- InGaZnO4 in the amorphous phase, Zn atom (bonded to 4 O; 3.67 Å from the defect) at an O vacancy (charge +2; the missing O was bonded to 1 Ga and 2 Zn; nearest metals Zn at 2.3 Å, Zn at 3.0 Å, Ga at 3.4 Å, Zn at 3.5 Å and Ga at 3.6 Å): LAK on r²SCAN geometries (remark: such values missed their lab check; a learned potential made the glass; includes a lasting rearrangement of the glass; the sign means little, as η is near 1) zinc-67 quadrupolar coupling C_Q 42.6 MHz
- SnBr4 on unpassivated, bare Cu(111), coverage 1.14 per nm², reacted: split into SnBr2 (on Cu) and 2 × Br (on Cu), 2 Br-Sn bonds opened: vdW-DF2 (remark: the same calculation in r2SCAN+rVV10 missed its lab check) energy change on reactive adsorption of the gas-phase molecule (negative if exothermic) -2.65 eV
- a single Co adatom on bare θ-TaN(0001), ending in Ta: transition-state theory on r²SCAN+rVV10 with rev-vdW-DF2's prefactor (remark: this method missed its lab check on barriers; the program warned about an electronic state; functionals disagree on its spin; the slab's magnetism may be an artefact) surface-diffusion hop rate per path, lowest-barrier direction, 25 °C 1.8e+09 s⁻¹, surface-diffusion hop rate per path, lowest-barrier direction, 100 °C 8.5e+09 s⁻¹, surface-diffusion hop rate per path, lowest-barrier direction, 250 °C 4.9e+10 s⁻¹, surface-diffusion hop rate per path, lowest-barrier direction, 400 °C 1.3e+11 s⁻¹
- bare Ru(0001) slab, reaction Hf(NEtMe)4 → Hf(NEtMe)3* + NEtMe* (Hf(NEtMe)4 = tetrakis(ethylmethylamido)hafnium) at a full inhibitor layer of butanal (bound by butanal → C4H7O* + ½ H2; 3.8 per nm²), 1.57 nm² slab cell, gas phase at 10 Pa: transition-state theory on r²SCAN+rVV10 (remark: not checked against measurements; from a constrained structure, not a true saddle; the inhibitors move aside, over an unknown barrier; with estimated vibrations) log10 A (s⁻¹), reaction from the adsorbed state, 250 °C 9.7, log10 of the rate constant from the adsorbed state in s⁻¹ at 250 °C -12.5
- rhombohedral GeTe [R3m], (11-20) face, polar rhombohedral structure, 16.8 Å slab, with a stepped cut in a cell of 6.08 × 8.81 Å at 94°, for the Te atom 1.99 Å below the outermost atom: r2SCAN meta-GGA q_Bader -0.44 e, closest Te-Ge contact 2.766 Å
- aqueous cleavage of the As-O bond of As(OH)2-OAs(OH)2 (a cluster model of the native oxide of a III-V compound of As) by HF, 3 more waters included explicitly, 1 mol dm⁻³ etchant, proceeds directly with no adduct: LC-ωPBE-D3(BJ)/SMD//B3LYP-D4 (remark: this method missed its lab check; the change with temperature is unreliable) log10 of the pseudo-first-order Eyring rate constant per bond in s⁻¹ at 80 °C and 1 mol/L etchant 0.5
- amorphous GaZnO_x (Ga/Zn = 5/1), O atom (bonded to 2 Ga and 1 Zn; 2.90 Å from the defect) at an O vacancy (charge +2; the missing O was bonded to 3 Ga; nearest metals Ga at 2.3 Å, Ga at 2.3 Å, Ga at 2.6 Å, Ga at 2.8 Å and Ga at 3.5 Å): HSE06 on r²SCAN geometries (remark: such values missed their lab check; a learned potential made the glass) ¹⁷O quadrupolar coupling constant C_Q -3.84 MHz
- Mo(NH2)(CO)* → Mo(NH2)* + CO* on the Mo/N-terminated β-Mo2N(001) surface: rev-vdW-DF2 (remark: this method missed its lab check) forward activation barrier from the adsorbed reactant 0.60 eV
- SiCl4 on a TiN(111) slab whose next N layer is fully exchanged for O, non-dissociative adsorption, θ = 1.08 nm⁻²: vdW-DF2 (remark: not checked against measurements; an idealized termination) adsorbate binding energy E_b (more negative = stronger binding) -0.40 eV
- addition reaction MoO2Cl2 + SiH2Cl2 → MoO(SiH2ClO)Cl3 in the gas phase: ωB97M-V//ωB97X-D3(BJ) (remark: not checked against measurements) activation enthalpy at 298 K relative to the separated reactants on the singlet surface 75.6 kJ mol⁻¹
- Rh(111)/bcc Ta(110) CSL heterointerface containing H, one solute atom per 0.75 nm², with Ta strained -0.4% and -2.4% to fit a 6:5 surface-cell match at 19.5° rotation: DFT (PBEsol) (remark: the same calculation in r2SCAN missed its lab check; an idealized interface, with no sites tried inside the Ta; the conductor would break within itself first) change in ideal work of separation per segregant atom, Rice-Wang thermodynamic model, segregant on the Ta fracture surface (negative if embrittling) -1.03 eV
- adsorbed GeCl4 on a bare α-Al2O3 (0001) surface, coverage 0.73 per nm², reacted: split into GeCl3 (on Al and O) and Cl (on Al), 1 Ge-Cl bond opened: RPBE-D3//r²SCAN+rVV10 (remark: not checked against measurements; other products may be lower) energy change on reactive adsorption of the gas-phase molecule (negative if exothermic) -1.78 eV
- reaction 10/3 Al3Ti(s) + TiF4(g) → 13/3 TiAl2(s) + 4/3 AlF3(s): RPBE//rev-vdW-DF2 (remark: this method missed its lab check, putting depositions too far uphill) ΔE_elec of reaction -1.82 eV, Gibbs free energy of reaction at 200 °C and 1 bar partial pressure of each gas -0.63 eV, Gibbs free energy of reaction at 300 °C and 1 bar partial pressure of each gas -0.40 eV, Gibbs free energy of reaction at 400 °C and 1 bar partial pressure of each gas -0.18 eV
- gaseous SiMe(OH), name: hydroxo(methyl)silicon: r²SCAN-D4//ωB97X-D3(BJ) (remark: not checked against measurements) vertical ionization energy 8.29 eV, adiabatic IP 7.91 eV
- cubic BN [F-43m], As_N: DD-RSH-CAM nearest-neighbour distance d_NN of As (neighbour: B), charge +2 1.83 Å, magnitude of the As displacement from its lattice site for defect charge +2 0.10 Å, nearest-neighbour distance d_NN of As (neighbour: B), charge +1 1.82 Å, magnitude of the As displacement from its lattice site for defect charge +1 0.04 Å
- the asymmetric 113° grain boundary (-1 0 2)/(0 2 -1) in MnP-type NiSi: PBEsol + Landauer transport (remark: the same calculation in r2SCAN missed its lab check on pure metals' clean boundaries) ASR (area-specific resistance) 2.09 fΩ m², average reflection probability R for electrons incident from the (-1 0 2) grain 54.9 %, average reflection probability R for electrons incident from the (0 2 -1) grain 54.0 %, Landauer conductance divided by cross-sectional area 0.2609 ×10¹⁵ S/m²
- gas-phase reaction NiI2 → NiI + I: rev-vdW-DF2//PBE0-D3(BJ) (remark: not checked against measurements; spin-orbit coupling is treated only roughly) Δ_rH(298 K) 262.5 kJ mol⁻¹
- clean strained-Si (001) surface (2×1, −3.0% in-plane strain), reaction C (adatom) + Si (top layer) → C (top layer) + Si (adatom) (an adatom's exchange into the top layer), 2.22 nm² supercell: transition-state theory on RPBE//r²SCAN+rVV10 (remark: not checked against measurements) log10 of the rate constant in s⁻¹ at 400 °C 5.9, log10 of the rate constant in s⁻¹ at 600 °C 7.6, log10 of the rate constant in s⁻¹ at 800 °C 8.6, log10 of the rate constant in s⁻¹ at 1000 °C 9.3
- cubic LiCu2Ge [Fm-3m]: HSE06 hybrid DFT (remark: not checked against measurements) ballistic-limit conductance per cross-sectional area, current crossing the (001) plane 0.802 ×10¹⁵ S/m², ballistic-limit conductance per cross-sectional area, current crossing the (110) plane 0.785 ×10¹⁵ S/m², ballistic-limit conductance per cross-sectional area, current crossing the (111) plane 0.803 ×10¹⁵ S/m², direction-averaged specific Sharvin conductance 0.796 ×10¹⁵ S/m²
- the gas-phase dissociative electron attachment e⁻ + Ru(CO)2(N2) → Ru(CO)(N2)⁻ + CO: PBE0-D3(BJ)//ωB97X-D3(BJ) (remark: not checked against measurements) thermodynamic energy threshold E_thr at 0 K 0.57 eV
- initially bare Si0.5Ge0.5(100), with buckled dimers (p(2×2)), after adsorbing 13.1 Br per nm², 1.23 nm² cell: r²SCAN+rVV10 (remark: a rebuilt layer, which a real surface needn't reach; one random arrangement of the alloy; this method missed its lab check on level shifts) valence-band maximum (VBM) of the upper half-slab on the absolute vacuum scale -5.99 eV, lowest unoccupied eigenvalue of the upper half of the slab, aligned to the vacuum level -4.62 eV
- amorphous In-Ga-Zn oxide (In:Ga:Zn = 1:2:1), O atom (bonded to 1 In and 2 Ga; 3.68 Å from the defect) at interstitial H (charge +1; as a hydroxyl; nearest metals Ga at 2.3 Å, Zn at 2.4 Å, Ga at 2.5 Å, Zn at 2.7 Å and Ga at 2.9 Å): LAK on r²SCAN geometries (remark: such values missed their lab check; a learned potential made the glass) ¹⁷O quadrupolar coupling constant C_Q 5.41 MHz
- Cu2O(100) with a bridging OH density of 5.6 nm⁻², as a model of the native oxide on Cu, reaction Hacac → acac* + H* (by O-H scission; Hacac = acetylacetone (enol)), 1.43 nm² slab cell, gas phase at 10 Pa: transition-state theory on optB88-vdW//r²SCAN+rVV10 (remark: r2SCAN+rVV10 missed its lab check on sticking probabilities; with estimated vibrations) log10 of the rate constant from the adsorbed state in s⁻¹ at 250 °C 5.3
- amorphous HfO2 surface with an OH density of 6.7 nm⁻², (cyclopentadienyl)tris(dimethylamido)hafnium adsorbed on a full inhibitor layer of butanethiol (bound by BuSH + OH* → C4H9S* + H2O; 3.3 per nm²), surface cell area 1.19 nm²: optB88-vdW//r²SCAN+rVV10 (remark: not checked against measurements; one patch of a glass that a learned potential made) molecular adsorption energy (negative if bound) -1.08 eV